First-principles data

At the rev-vdW-DF2 level, Ti(N(CH3)2)2 adsorbed on Si-terminated TiSi(210) (axes b < c < a) (remark: this method missed its lab check) shows a formation energy (against Ti(s), CH4(g), NH3(g) and H2(g)) of 1.30 eV.

At the r2SCAN meta-GGA level, an H atom (of a hydroxyl; nearest O at 0.993 and 1.67 Å; its O has Ga at 1.86 Å (which has 4 O), Zn at 1.95 Å (2 O)) at interstitial H (charge -1; as a hydroxyl; nearest metals Ga at 2.4 Å, Zn at 2.5 Å, Ga at 2.5 Å, Zn at 2.7 Å and Zn at 2.8 Å) in melt-quenched amorphous InGaZnO4 (quench rate 3 K/ps) (remark: such values missed their lab check, which had only other elements; a learned potential made the glass; it may ionize in a larger cell; metals trap two of the electrons, and in HSE06 such forms are almost never as stable as charge +1; includes a lasting rearrangement of the glass) shows a quadrupole coupling C_Q of ²H of 0.206 MHz and a field-gradient asymmetry η of 0.08.

At the DFT (PBEsol) level, a supported Zn_2 cluster on bare TiN(111), Ti-terminated (most stable horizontal arrangement) (remark: the slab's magnetism may be an artefact) shows a shortest Zn-Zn distance within the cluster of 2.79 Å, a shortest distance to a surface Ti atom of 2.55 Å, a net Bader charge on the cluster of -0.98 e, a net Hirshfeld spin moment on the cluster of 0.0 μB and an adhesion energy against the free cluster frozen in this shape (positive if bound) of 3.77 eV.

According to HSE06 hybrid DFT, HfNi2Si2 (I4/mmm) (remark: not checked against measurements) has a Fermi surface area summed over both spins of 31.2 Å⁻², a mean Fermi velocity of 7.82 ×10⁵ m/s and a density of states at the Fermi level of 0.341 states/(eV atom).

According to r2SCAN with HSE06 band edges, a W-for-Pb substitution in ordered PbZr0.5Ti0.5O3 (R3m) (at the 3a Wyckoff position, CN = 9 (O), d_avg = 2.77 Å, growth conditions most favourable for incorporation, Δμ(W) = -2.56 eV, Δμ(Pb) = 0 eV, zero = pure element) (remark: not checked against measurements) has a formation energy with Fermi level at valence band top (charge +4) of -5.38 eV, a formation energy with Fermi level at valence band top (charge +3) of -3.01 eV, a formation energy with Fermi level at valence band top (charge +2) of -0.49 eV, a formation energy with Fermi level at valence band top (charge +1) of 2.48 eV, a formation energy with Fermi level at valence band top (charge 0) of 5.24 eV and a formation energy with Fermi level at valence band top (charge -1) of 8.46 eV.

At the r2SCAN with semicore states level, a Ga atom (bonded to 4 O at 1.81 to 1.93 Å) in a-InGaO (In:Ga = 1:2) (sample 2, generated by quenching, no defect introduced) (remark: such values missed their lab check; a learned potential made the glass) shows a quadrupole coupling C_Q of ⁷¹Ga of -24.5 MHz.

At the r2SCAN+rVV10 level, NH3 adsorbed on a full inhibitor layer of bis(dimethylamino)dimethylsilane (bound by SiMe2(NMe2)2 + H* → SiC4H12N* + C2H7N; 0.7 per nm²) on methyl-terminated amorphous SiO2 with residual OH (2.8 Si-CH3 and 1.4 OH per nm²), a model of SiOCH (simulation cell cross-section 1.45 nm²) (remark: one patch of a glass that a learned potential made; the slab may have a lower form) shows a change in the cell's dipole moment on adsorption (positive if its positive end points outward) of -0.11 e Å, a zero-point correction to the adsorption energy of 0.05 eV and a harmonic entropy of adsorption (250 °C, 1 bar) of -106 J/(mol K).

At the binary-encounter-Bethe (BEB) theory on Hartree-Fock orbitals with an ωB97M-V threshold level, gaseous PH2Me (name: methylphosphine) (remark: not checked against measurements) shows a total electron-impact ionization cross section at 10 eV of 0.0686 Å², a total electron-impact ionization cross section at 12 eV of 0.482 Å², a total electron-impact ionization cross section at 15 eV of 1.29 Å², a total electron-impact ionization cross section at 20 eV of 3.05 Å², a total electron-impact ionization cross section at 30 eV of 5.45 Å² and a total electron-impact ionization cross section at 50 eV of 7.18 Å².

According to r2SCAN + Boltzmann transport with a constant mean free path, CuBe (Pm-3m) (r2SCAN structure) (remark: not checked against measurements) has a transverse orbital magnetoresistance Δρ/ρ (averaged over three axes, with field times mean free path at 100 T nm) of 0.26 %, a transverse orbital magnetoresistance Δρ/ρ (averaged over three axes, with field times mean free path at 1000 T nm) of 9.6 %, a longitudinal orbital magnetoresistance Δρ/ρ (averaged over three axes, with field times mean free path at 100 T nm) of 0.089 % and a longitudinal orbital magnetoresistance Δρ/ρ (averaged over three axes, with field times mean free path at 1000 T nm) of 5.0 %.

According to HSE06 + transition-state theory with r2SCAN prefactors, an O vacancy in amorphous In-Zn oxide (In:Zn = 2:1) (168-atom sample no. 3) (remark: a learned potential made the glass; not checked against measurements; corrected for the glass's own relaxation; a lower path may be missing) has an activation energy of the defect's diffusivity (charge +2, 100 to 400 °C) of 1.20 eV and a log10 of the diffusivity's Arrhenius prefactor in cm²/s (charge +2, 100 to 400 °C) of -0.4.

At the r2SCAN+rVV10 level, a substrate-free HfO2 film 5 cation layers thick, cut parallel to the (111) plane of the cubic Fm-3m crystal (adsorbates: none, symmetry: constrained) (remark: this method missed its lab check; keeps its phase only while its symmetry is held) shows a change from the bulk in the spacing between cation layers 1 and 2 (counted from the surface, mean of both faces) of -1.5 % and a change from the bulk in the spacing between cation layers 2 and 3 (counted from the surface, mean of both faces) of 0.3 %.

According to r2SCAN-D4//rev-vdW-DF2, solid Sn2(OiPr)2Cl2 (molecular crystal, space group P21/c, 2 formula units per primitive cell) (remark: the same calculation in rev-vdW-DF2 missed its lab check on differences between like compounds; melting and decomposition are ignored; this method overstates metal-organics' vapor pressures, on average over tenfold; the molecule's bonding changes as it leaves the crystal) has a log10 of the vapor pressure in Pa (25 °C) of -2.9, a log10 of the vapor pressure in Pa (125 °C) of 2.4, a log10 of the vapor pressure in Pa (175 °C) of 4.1, a log10 of the vapor pressure in Pa (225 °C) of 5.5 and a sublimation temperature at a vapor pressure of 1 Torr of 392 K.

According to HSE06 on r2SCAN+rVV10 geometries, Lu-substituted Pbca HfO2 (antipolar orthorhombic), Lu/(all cations) = 12.5%, compensating O vacancy site fraction = 3.12% (σ = 0, single SQS configuration, Hf28Lu4O62) (remark: not checked against measurements) has an energy relative to the polar Pca21 phase of -2.5 meV per formula unit.

According to DD-RSH-CAM, Si on Al's site in InAl7N8 (Cm) (an ordered alloy, on the 4b site with 4 N neighbours at a mean 1.89 Å) (remark: this method missed its lab check) has a highest stable charge of 1 e and a lowest stable charge of 0.00 e.

According to HSEsol, a Mg-for-Sn substitution in rutile tin(IV) oxide (P42/mnm) (charge-state-specific ground-state geometry) (remark: not checked against measurements) has a transition level above valence band (-1/-2) of 1.13 eV, a pressure coefficient of the transition level's height above the valence band (-1/-2) of 0 meV/GPa and a pressure coefficient of the transition level's depth below the conduction band (-1/-2) of 53 meV/GPa.

According to binary-encounter-Bethe (BEB) theory on Hartree-Fock orbitals with an ωB97M-V threshold, gaseous MgH(OMe) (name: hydrido(methoxo)magnesium) (remark: not checked against measurements) has a peak total electron-impact ionization cross section of 8.58 Å² and an electron energy at the peak of the ionization cross section of 65 eV.

At the PBE0-D3(BJ) level, the gas-phase reaction ZnMeBr → ZnBr + Me (remark: the same calculation in ωB97M-V missed its lab check) shows a bond dissociation enthalpy at 298 K of 298.0 kJ/mol and a reaction entropy at 298 K and 1 bar of 150 J/(mol K).

According to HSE06 hybrid DFT, a Re-for-Si substitution in alpha-trisilicon tetranitride (at the 6c position, 4 × N at ⟨d⟩ = 1.74 Å, Δμ = 0 for every species exchanged, relative to its elemental phase) (remark: a hybrid suits this metal reservoir poorly; not checked against measurements) has a formation energy with Fermi level at valence band top (charge -3) of 19.84 eV and a formation energy with Fermi level at valence band top (charge -4) of 25.59 eV.

According to ωB97M-V without VV10//ωB97X-D3(BJ), gaseous MoF4Cl (name: chlorotetrafluoromolybdenum) has a dipole moment of 0.15 D.

At the rev-vdW-DF2 level, the reaction MoH2(cyclo[CCHCHCHCH])(Cp)* → MoH2(Cp)* + cyclo[CCHCHCHCH]* on Mo(321) (remark: this method missed its lab check) shows an activation barrier from the adsorbed reactant of 0.47 eV.

At the PBE0-D3(BJ) level, the gas-phase reaction Ru(C4H6)(CO)3 → Ru(CO)3 + butadiene (C4H6: butadiene) (remark: not checked against measurements) shows a bond dissociation enthalpy at 298 K of 271.8 kJ/mol and a reaction entropy at 298 K and 1 bar of 204 J/(mol K).

At the optB88-vdW//r2SCAN+rVV10 level, the reaction O-H* + SiMe3(NMe2) → O-SiMe3* + HNMe2 (SiMe3(NMe2) = (dimethylamino)trimethylsilane) on (0001)-oriented wurtzite ZnO with a hydroxyl-terminated surface carrying 5.6 bridged OH groups/nm² (simulation cell cross-section 1.08 nm²) (remark: r2SCAN+rVV10 missed its lab check on barriers; a lower path may exist; includes a rearrangement of the surface; the polar slab has an unscreened field) shows an activation barrier (from the adsorbed state) of 0.92 eV.

At the r2SCAN+rVV10 with HSE06 band edges level, a Sb-for-Mo substitution in 2H-moly disulfide (P63/mmc) (optimal growth conditions for doping, Sb at -0.79 eV and Mo at -2.97 eV on a chemical-potential scale where the pure elements are 0) (remark: the defect may not keep this charge in a larger cell; not checked against measurements) shows a formation energy with Fermi level at valence band top (charge -3) of 7.35 eV.

At the r2SCAN+rVV10//rev-vdW-DF2 level, the reaction Rh(acac)(CO)2* → Rh(CO)2* + acac* on Rh(111) precovered with 3.8 NH per nm² (1.57 nm² cell, acac: acetylacetonate) (remark: the same calculation in rev-vdW-DF2 missed its lab check on clean surfaces' barriers; the slab's lower magnetic state isn't used) shows an activation barrier from the adsorbed reactant of 1.01 eV, an energy of the transition state relative to the gas-phase reactant of -2.45 eV and an energy of the transition state less that on the clean surface, both relative to the gas of 0.54 eV.